DFT results

r2SCAN run on titanium niobium phosphide Ti₅Nb₅P₆ (space group Amm2, orthorhombic) finished: ε″ (interband, 0.5 eV) = 83, ε″ (interband, 0.75 eV) = 57, ε″ (interband, 1 eV) = 50, ε″ (interband, 1.25 eV) = 41, ε″ (interband, 1.5 eV) = 32, ε″ (interband, 2 eV) = 25